DFT results

amorphous In-Zn-O with In:Zn = 1:3, O atom (bonded to 1 In and 3 Zn; 3.52 Å from the defect) at an O vacancy with one H 2.1 Å away (charge -1; as H on metal; the missing O was bonded to 2 In and 2 Zn; the metals nearest to the vacant site are Zn at 1.7 Å, In at 2.0 Å, Zn at 2.3 Å, In at 2.6 Å and Zn at 2.6 Å) / LAK on r²SCAN geometries (remark: such values missed their lab check; a learned potential made the glass; it may ionize in a larger cell; metals trap two of the electrons, and in HSE06 such forms are almost never as stable as charge +1) / ¹⁷O quadrupole coupling constant (C_Q) -2.58 MHz
amorphous Ga-Zn oxide (Ga:Zn = 5:1), O atom (bonded to 3 Ga and 1 Zn; 3.44 Å from the defect) at an O vacancy holding two H (charge 0; as two H on metals; the missing O was bonded to 3 Ga; nearest metals Ga at 1.8 Å, Ga at 2.1 Å, Ga at 2.2 Å, Ga at 3.1 Å and Zn at 3.4 Å) / r2SCAN (remark: such values missed their lab check; a learned potential made the glass) / ¹⁷O quadrupole coupling constant (C_Q) 1.71 MHz / asymmetry ηQ of the quadrupole coupling tensor 0.83
In-Ga-Zn oxide (amorphous, 3:2:1 metal atomic ratio), O atom (bonded to 3 In and 1 Ga at 1.98 to 2.29 Å), defect-free quenched configuration #3 / LAK on r²SCAN geometries (remark: such values missed their lab check; a learned potential made the glass) / ¹⁷O quadrupole coupling constant (C_Q) 3.13 MHz
In-Ga-Zn oxide (amorphous, 1:1:2 metal atomic ratio), O atom (bonded to 1 Ga and 3 Zn; 2.94 Å from the defect) at an O vacancy (charge 0; the missing O was bonded to 1 In, 1 Ga and 2 Zn; nearest metals Zn at 1.8 Å, In at 1.9 Å, Zn at 1.9 Å, Ga at 2.5 Å and Zn at 3.4 Å) / r2SCAN (remark: such values missed their lab check; a learned potential made the glass; the sign means little, as η is near 1) / ¹⁷O quadrupole coupling constant (C_Q) 2.98 MHz / asymmetry ηQ of the quadrupole coupling tensor 0.97
amorphous In-Ga-Zn oxide (In:Ga:Zn = 4:1:1), O atom (bonded to 3 In; 3.93 Å from the defect) at an O vacancy (charge 0; the missing O was bonded to 3 In; nearest metals In at 1.5 Å, In at 2.3 Å, In at 2.8 Å, In at 3.8 Å and In at 3.9 Å) / HSE06 on r²SCAN geometries (remark: such values missed their lab check; a learned potential made the glass; includes a lasting rearrangement of the glass) / ¹⁷O quadrupole coupling constant (C_Q) 5.82 MHz
In-Ga-Zn oxide (amorphous, 2:1:3 metal atomic ratio), O atom (bonded to 2 In, 1 Ga and 1 Zn at 1.92 to 2.19 Å), defect-free quenched configuration #3 / LAK on r²SCAN geometries (remark: such values missed their lab check; a learned potential made the glass) / ¹⁷O quadrupole coupling constant (C_Q) 1.10 MHz
amorphous In-Ga-Zn oxide (In:Ga:Zn = 1:3:2), O atom (bonded to 3 Ga; 3.94 Å from the defect) at interstitial H (charge +1; as a hydroxyl; nearest metals Zn at 2.3 Å, Ga at 2.3 Å, Zn at 2.8 Å, Ga at 2.9 Å and Ga at 3.0 Å) / r2SCAN (remark: such values missed their lab check; a learned potential made the glass; includes a lasting rearrangement of the glass) / ¹⁷O quadrupole coupling constant (C_Q) 6.43 MHz / asymmetry ηQ of the quadrupole coupling tensor 0.24
amorphous Ga-Zn-O with Ga:Zn = 1:2, O atom (bonded to 1 Ga and 2 Zn; 3.69 Å from the defect) at an O vacancy (charge +2; the missing O was bonded to 1 Ga and 2 Zn; nearest metals Zn at 1.7 Å, Ga at 2.6 Å, Zn at 3.1 Å, Zn at 3.2 Å and Ga at 3.3 Å) / r2SCAN (remark: such values missed their lab check; a learned potential made the glass) / ¹⁷O quadrupole coupling constant (C_Q) 4.77 MHz / asymmetry ηQ of the quadrupole coupling tensor 0.65
amorphous In-Zn-O with In:Zn = 2:1, O atom (bonded to 3 In and 1 Zn; 2.82 Å from the defect) at an O vacancy holding two H (charge 0; as two H on metals; the missing O was bonded to 4 In; nearest metals In at 1.7 Å, In at 2.4 Å, In at 2.4 Å, In at 2.8 Å and Zn at 3.7 Å) / HSE06 on r²SCAN geometries (remark: such values missed their lab check; a learned potential made the glass; includes a lasting rearrangement of the glass; the sign means little, as η is near 1) / ¹⁷O quadrupole coupling constant (C_Q) 2.28 MHz
In-Ga-Zn oxide (amorphous, 2:3:1 metal atomic ratio), O atom (bonded to 3 In and 1 Zn at 1.94 to 2.26 Å), defect-free quenched configuration #3 / r²SCAN with semicore states (remark: such values missed their lab check; a learned potential made the glass) / ¹⁷O quadrupole coupling constant (C_Q) -0.91 MHz
amorphous In-Ga-O with In:Ga = 1:2, O atom (bonded to 2 In and 2 Ga; 3.66 Å from the defect) at interstitial H (charge +1; as a hydroxyl; nearest metals Ga at 2.5 Å, Ga at 2.7 Å, Ga at 2.7 Å, In at 2.7 Å and Ga at 3.3 Å) / r2SCAN (remark: such values missed their lab check; a learned potential made the glass) / ¹⁷O quadrupole coupling constant (C_Q) 4.59 MHz / asymmetry ηQ of the quadrupole coupling tensor 0.47
glassy InGaZnO4, O atom (bonded to 1 In and 2 Ga; 3.38 Å from the defect) at an O vacancy (charge +2; the missing O was bonded to 2 Ga and 1 Zn; nearest metals Zn at 2.1 Å, Ga at 2.4 Å, Zn at 2.9 Å, Ga at 2.9 Å and In at 3.1 Å) / r2SCAN (remark: such values missed their lab check; a learned potential made the glass) / ¹⁷O quadrupole coupling constant (C_Q) 5.51 MHz / asymmetry ηQ of the quadrupole coupling tensor 0.42
amorphous In-Ga-O with In:Ga = 1:1, O atom (bonded to 1 In and 2 Ga; 3.31 Å from the defect) at an O vacancy (charge +2; the missing O was bonded to 2 In and 1 Ga; nearest metals In at 2.3 Å, In at 2.4 Å, Ga at 3.3 Å, In at 3.4 Å and In at 3.6 Å) / r2SCAN (remark: such values missed their lab check; a learned potential made the glass) / ¹⁷O quadrupole coupling constant (C_Q) 6.27 MHz / asymmetry ηQ of the quadrupole coupling tensor 0.62
In-Ga-Zn oxide (amorphous, 4:2:3 metal atomic ratio), O atom (bonded to 2 In, 1 Ga and 1 Zn; to 2 In and 1 Ga without the defect; 3.13 Å from the defect) at an O vacancy holding two H (charge 0; as two H on metals; the missing O was bonded to 1 In, 1 Ga and 2 Zn; nearest metals Ga at 1.6 Å, Zn at 1.9 Å, In at 2.5 Å, Zn at 2.7 Å and Zn at 3.4 Å) / LAK on r²SCAN geometries (remark: such values missed their lab check; a learned potential made the glass) / ¹⁷O quadrupole coupling constant (C_Q) 2.53 MHz
amorphous Ga-Zn oxide (Ga:Zn = 2:1), O atom (bonded to 2 Ga and 1 Zn; 3.92 Å from the defect) at interstitial H (charge -1; as a hydroxyl; nearest metals Ga at 2.5 Å, Zn at 2.5 Å, Zn at 2.5 Å, Zn at 2.6 Å and Ga at 2.7 Å) / HSE06 on r²SCAN geometries (remark: such values missed their lab check; a learned potential made the glass; metals trap two of the electrons; includes a lasting rearrangement of the glass) / ¹⁷O quadrupole coupling constant (C_Q) 5.75 MHz
amorphous In-Ga-Zn oxide (In:Ga:Zn = 1:4:1), O atom (bonded to 2 Ga and 1 Zn; 3.82 Å from the defect) at an O vacancy (charge +2; the missing O was bonded to 1 In, 1 Ga and 1 Zn; nearest metals Ga at 2.4 Å, Zn at 2.6 Å, In at 2.6 Å, Ga at 2.8 Å and Ga at 2.9 Å) / HSE06 on r²SCAN geometries (remark: such values missed their lab check; a learned potential made the glass) / ¹⁷O quadrupole coupling constant (C_Q) 5.80 MHz
In-Ga-Zn oxide (amorphous, 2:1:2 metal atomic ratio), O atom (bonded to 2 In and 1 Ga; 2.88 Å from the defect) at interstitial H (charge +1; as a hydroxyl; nearest metals Zn at 2.5 Å, Zn at 2.5 Å, Ga at 2.5 Å, In at 2.7 Å and In at 3.2 Å) / HSE06 on r²SCAN geometries (remark: such values missed their lab check; a learned potential made the glass) / ¹⁷O quadrupole coupling constant (C_Q) 4.54 MHz
amorphous In-Zn oxide (In:Zn = 1:2), O atom (bonded to 2 In and 2 Zn at 1.94 to 2.20 Å), defect-free, quenched sample 6 / r²SCAN with semicore states (remark: such values missed their lab check; a learned potential made the glass) / ¹⁷O quadrupole coupling constant (C_Q) -2.04 MHz
In-Ga-Zn oxide (amorphous, 10:1:1 metal atomic ratio), O atom (bonded to 3 In; 3.41 Å from the defect) at an O vacancy with one H 2.1 Å away (charge -1; as H on metal; the missing O was bonded to 3 In and 1 Zn; the metals nearest to the vacant site are In at 1.6 Å, In at 1.8 Å, Zn at 2.4 Å, In at 2.8 Å and In at 3.5 Å) / r2SCAN (remark: such values missed their lab check; a learned potential made the glass; it may ionize in a larger cell; metals trap two of the electrons, and in HSE06 such forms are almost never as stable as charge +1; the sign means little, as η is near 1) / ¹⁷O quadrupole coupling constant (C_Q) 5.88 MHz / asymmetry ηQ of the quadrupole coupling tensor 0.97
In-Ga-Zn oxide (amorphous, 1:2:1 metal atomic ratio), O atom (bonded to 2 Ga and 1 Zn; 3.02 Å from the defect) at interstitial H (charge -1; as H on metal; nearest metals In at 1.7 Å, Ga at 1.8 Å, Ga at 2.5 Å, Zn at 3.1 Å and Ga at 3.4 Å) / HSE06 on r²SCAN geometries (remark: such values missed their lab check; a learned potential made the glass; usually not the lowest form at this charge; includes a lasting rearrangement of the glass) / ¹⁷O quadrupole coupling constant (C_Q) 5.68 MHz
amorphous In2O3, O atom (bonded to 3 In; 3.85 Å from the defect) at an O vacancy holding one H (charge -1; as H on metal; the missing O was bonded to 3 In; nearest metals In at 1.7 Å, In at 1.9 Å, In at 2.2 Å, In at 3.3 Å and In at 3.7 Å) / LAK on r²SCAN geometries (remark: such values missed their lab check; a learned potential made the glass; the structure isn't a minimum in HSE06; it may ionize in a larger cell; metals trap two of the electrons, and in HSE06 such forms are almost never as stable as charge +1) / ¹⁷O quadrupole coupling constant (C_Q) 4.24 MHz
amorphous In-Ga-Zn oxide (In:Ga:Zn = 5:1:6), O atom (bonded to 4 In; 2.61 Å from the defect) at an O vacancy holding one H (charge -1; as H on metal; the missing O was bonded to 4 In; nearest metals In at 1.5 Å, In at 2.1 Å, In at 2.2 Å, In at 2.5 Å and Zn at 3.7 Å) / HSE06 on r²SCAN geometries (remark: such values missed their lab check; a learned potential made the glass; it may ionize in a larger cell; metals trap two of the electrons, and in HSE06 such forms are almost never as stable as charge +1) / ¹⁷O quadrupole coupling constant (C_Q) 2.63 MHz
amorphous Ga-Zn oxide (Ga:Zn = 1:5), O atom (bonded to 5 Zn; 2.42 Å from the defect) at an O vacancy holding one H (charge +1; as H on metal; the missing O was bonded to 4 Zn; nearest metals Zn at 1.9 Å, Zn at 2.0 Å, Zn at 2.0 Å, Zn at 2.4 Å and Zn at 3.1 Å) / r2SCAN (remark: such values missed their lab check; a learned potential made the glass) / ¹⁷O quadrupole coupling constant (C_Q) 1.50 MHz / asymmetry ηQ of the quadrupole coupling tensor 0.62
amorphous In-Zn-O with In:Zn = 5:1, O atom (bonded to 4 In at 2.15 to 2.33 Å), defect-free quenched configuration #7 / r²SCAN with semicore states (remark: such values missed their lab check; a learned potential made the glass) / ¹⁷O quadrupole coupling constant (C_Q) -1.98 MHz